Compound, Space group, Case, Functional, Remark, Result, expt.
monoclinic Hf₄ZrN₄(31-2) surface, "C2/m, no. 12", -, r²SCAN, "on (31−2), next to Hf", "dissociation barrier of adsorbed H₂ (r2SCAN) 0.11 eV; E_TS for H₂ dissociation in r2SCAN -0.14 eV; adsorption energy ΔE_ads of H₂ dissociated into neighboring fragments, calculated with r2SCAN -0.93 eV", -
orthorhombic Sr₃InP₃, "Pnma, no. 62", -, r2SCAN+rVV10, -, ρ_calc 4.08 g/cm^3; energy above the lowest-energy combination of other phases -29 meV per atom; cohesive energy E_c 3.90 eV atom⁻¹, "density 4.06 g/cm³ (orthorhombic, X-ray density)"
monoclinic SrZnAs₂O₇(001) surface, "P2₁/c, no. 14", -, r²SCAN, -, surface energy per unit area 0.75 J/m², -
rhombohedral Y₂GeI₂, "R-3m, no. 166", -, HSE06+D3, -, mean atomic volume 30.8 Å^3/atom, -
Ti2VO4, Fdd2, (010) surface, r2SCAN+U+rVV10, -, surface energy per unit area 1.61 J/m², -
tetragonal ZrZnGa₂(111) surface, "P4/mmm, no. 123", sites: 1, "RPA, on RPBE's structures", -, H adsorption energy (RPA) -0.31 eV, -
monoclinic Ba₂Sn₃O₈, "C2/m, no. 12", -, r2SCAN+U, -, ρ_calc 5.98 g/cm^3; energy above the lowest-energy combination of other phases 46 meV per atom, -
triclinic Pd₈HfO(Se₂O₅)₆(Se₂O₆)(SeO₃), "P1, no. 1", -, r2SCAN+rVV10, -, formation energy -0.84 eV atom⁻¹, -
Ti3Al2O, P4132, (211) surface, r²SCAN, -, WF 3.66 eV, -
Sr2RhO3, Immm, -, r²SCAN, -, ρ_calc 6.02 g/cm^3; energy above the lowest-energy combination of other phases 14 meV per atom; cohesive energy E_c 5.20 eV atom⁻¹, -
hexagonal ordered MoTe₁.₅Se₀.₅, "P-6m2, no. 187", -, r2SCAN+rVV10, -, shear modulus of elasticity 31 GPa; E-modulus 75 GPa, -
triclinic ZnGe₁₅Si₁₆S₄₈, "P1, no. 1", -, r2SCAN+D4, -, bulk modulus B 19 GPa, -
HfZrN2, R-3m, interstitial Br, r²SCAN, with one N atom pushed out of its site, lattice volume expansion due to a single bromine interstitial 29.1 Å³, -
scheelite-type silver(I) perrhenate, -, -, HSE, -, computed E_g (direct) 4.26 eV; ρ_calc 6.64 g/cm^3; energy above the lowest-energy combination of other phases -146 meV per atom, density 6.933 g/cm³
orthorhombic ordered Sc₀.₅Al₀.₅N, "Pna2₁, no. 33", -, r2SCAN+rVV10, -, magnetization M 0.00 μ_B/atom, -
tetragonal LaPd₂GaSi(101) surface, "P4/nmm, no. 129", -, r²SCAN, -, WF 3.07 eV, -
Pt2MnSi, Cmcm, (112) surface, r²SCAN, -, WF 4.88 eV, -
monoclinic FeAlO(PO₄), "P2₁/c, no. 14", "gap: HSE06, wavelength: 589, thickness: 500", "an independent-particle absorption spectrum (r2SCAN+U, shifted to HSE06's gap)", -, computed absorption onset relative to the band gap 0.60 eV; index of refraction at 589 nm 1.63; Δn at 589 nm 0.026, -
tetragonal ordered ZnTe₀.₅Se₀.₅, "P-4m2, no. 115", -, r2SCAN+rVV10, -, formation energy -0.66 eV atom⁻¹, -
rhombohedral CeNi(BO₃)₂, "R-3, no. 148", -, r2SCAN+U, -, Wulff shape elongation 1; flatness of the equilibrium crystal habit 1.358; area fraction of the dominant facet family in the Wulff shape 75 %; surface energy weighted by Wulff facet area fractions 0.86 J/m²; formation energy of a 5 nm nanoparticle -2.617 eV atom⁻¹, -
monoclinic CdAl₄Sb₄S, "Cm, no. 8", -, "the study of doping limits (r2SCAN, against HSE06's band edges)", -, p-type dopability limit above the valence band edge -0.34 eV; n-type doping limit (E_CBM − E_F) 0.69 eV, -
monoclinic Zr₂CoP, "P2₁/m, no. 11", -, r2SCAN+rVV10, -, shear modulus of elasticity 89 GPa; E-modulus 223 GPa, -
trigonal Bi₄MgTe₇, "P-3m1, no. 164", -, r2SCAN+rVV10, -, shear modulus of elasticity 19 GPa; E-modulus 47 GPa, -
monoclinic Cd₂PCl₂, "P2₁/c, no. 14", -, r2SCAN+rVV10, -, magnetization M 0.00 μ_B/atom, -
chalcopyrite zinc germanium diarsenide, -, neutral missing Zn atom, r²SCAN, -, change in net magnetic moment per vacancy 0.00 μ_B, -
monoclinic KCuPdS₅, "P2₁/m, no. 11", -, r2SCAN+rVV10, -, ρ_calc 3.70 g/cm^3; energy above the lowest-energy combination of other phases -28 meV per atom; cohesive energy E_c 3.65 eV atom⁻¹, -
rhombohedral Hf₂ZrN₂, "R-3m, no. 166", pair: Hf Zr, a learned potential, -, "lowest energy to swap two atoms with a machine-learned force field (MLFF-optimized cells, not reoptimized by DFT) 0.03 eV; machine-learned potential energy difference, lowest competing ordering minus the given structure, in cells relaxed by that potential and not by DFT (smallest cells, or any size if clearly below that structure) 6 meV per atom", -
tetragonal Ti₅Mn₄In, "P4/mmm, no. 123", -, r²SCAN, -, formation energy -0.15 eV atom⁻¹, -
HfZr5C4, C2/m, (100) surface, r²SCAN, -, WF 3.11 eV, -
tetragonal Ba₃SnN(211) surface, "P4/mmm, no. 123", -, r²SCAN, -, surface energy per unit area 0.41 J/m², -
Sr2Ti3O8, C2/m, Cu on Sr's site, "the study of a defect (r2SCAN, against HSE06's band edges)", -, "E_form (mid-gap Fermi level, growth conditions favoring the defect) 0.71 eV", -
tetragonal CaSn₄Te₅, "I4/mmm, no. 139", -, r²SCAN, -, absolute CBM offset between spin channels 0.00 eV; energy separation to the next conduction band at the CBM 0.12 eV; minimum splitting between the top two valence bands near the VBM 0.20 eV; effective hole mass m_h* along the direction of smallest mass 0.05 m_0; m_h* along the heaviest direction 0.25 m_0; depth of the highest opposite-spin valence state below the valence band maximum 0.00 eV, -